At the r2SCAN level, Mo2NiSi2 [P4/mbm] shows a mean density of states in a window of roughly ±0.2 eV centred on EF of 0.534 states/eV per atom.